DFT results

hexagonal Ge1 Ir1 La1 in P63/mmc was studied in GGA-PBE, where its formation energy per atom equals -0.81 eV per atom. orthorhombic H2 Si1 Sr1 in Pnma was studied in HSE, where its calculated electronic band gap equals 0.13 eV. tetragonal As2 Cu1 Fe1 Na1 in I-4m2 was studied in r²SCAN, where its magnetic moment equals 0.00 μB/atom. montroseite VO(OH) was studied in a test of r2SCAN's magnetic order (no splitting calculated), where its average altermagnetic spin splitting (HSE06) equals 0.000 eV. Within r2SCAN+rVV10, CrP2O7 in P21 is found to have a ρ of 3.10 g/cm³ and a cohesive energy E_c of 5.37 eV per atom. HfSiO4 in I41/amd was studied in mBJ, where its calculated E_g^dir − E_g (mBJ) equals 0.31 eV. Measurements on Li2 S3 Si1 (Cmc21) find a density of 1.97 g/cm³ (equilibrium orthorhombic, calculated from lattice parameters). Within r2SCAN+rVV10, orthorhombic Li2 S3 Si1 in Cmc21 is found to have a ρ of 1.98 g/cm³, a formation energy with respect to competing phases of -14 meV per atom and a cohesive energy E_c of 4.09 eV per atom. Within r2SCAN+U, rhombohedral Cd2 Cr1 Ga3 O8 in R-3m is found to have a magnetic moment of 0.00 μB/atom. orthorhombic H1 Lu1 O2 in Pnma was studied in r2SCANh, where its formation energy per atom equals -2.84 eV per atom. monoclinic Cu5 Lu1 S4 in C2/c was studied in r²SCAN, where its formation energy per atom equals -0.72 eV per atom. Measurements on Al1 O4 P1 (phase not stated) find an optical gap of 8.1 eV. tetragonal Al1 O4 P1 in I-4 was studied in HSE, where its calculated electronic band gap equals 7.65 eV. Within GGA-PBE, tetragonal Cu2 K2 Se4 Ti1 in P42/mcm is found to have a magnetic moment of 0.00 μB/atom.